Calculated properties

Task: estimate the DFT-PBEsol result for Ti2NbVSi4 in Pmmm.
Answer: cell volume per atom 14.1 Å³/atom

Task: estimate the PBE+U result for tetragonal SrDyMn2O5 in P4/nmm.
Answer: cell volume per atom 13.2 Å³/atom